DFT results

crystal; space group; system; functional; remark; result
monoclinic HfO₂; P2₁/c, #14; Pd_Hf, charge -1, spin 1/2, about C1 symmetry, nucleus: O with 3 Hf at 2.14 to 2.29 Å and 1 Pd at 2.19 Å, 2.19 Å from the atom with the most spin; PBEsol on HSE06 geometries; -; "a_iso(¹⁷O) -11.5 MHz; ¹⁷O anisotropic hfi parameter (A∥ − a)/2 -2.85 MHz; nuclear quadrupole coupling constant of ¹⁷O -3.39 MHz; integrated spin magnetization in the atom's Voronoi volume 0.015 electrons"
sapphire (Al₂O₃); -; Zn_Al–Ge_Al pair, charge -1, spin 1/2, about C3 symmetry, nucleus: O with 2 Al at 1.83 Å, 1 Ge at 1.99 Å and 1 Zn at 2.22 Å, 1.99 Å from the atom with the most spin, mean of 3 alike; r²SCAN on HSE06 geometries; "this charge is never the stable one; in a test radical the isotropic part was over 25% off the all-electron value"; "a_iso(¹⁷O) -58.1 MHz; ¹⁷O anisotropic hfi parameter (A∥ − a)/2 -9.62 MHz"
baddeleyite (ZrO₂); -; V_O–Si_Zr pair, charge -1, spin 1/2, on the O site with 3 Zr at a mean 2.09 Å, about C1 symmetry, nucleus: O with 1 Si at 1.72 Å and 2 Zr at 2.11 to 2.15 Å, 1.72 Å from the atom with the most spin; DD-PBE0 on HSE06 geometries; -; "a_iso(¹⁷O) -7.65 MHz; ¹⁷O anisotropic hfi parameter (A∥ − a)/2 -2.01 MHz; nuclear quadrupole coupling constant of ¹⁷O -2.41 MHz; integrated spin magnetization in the atom's Voronoi volume 0.028 electrons"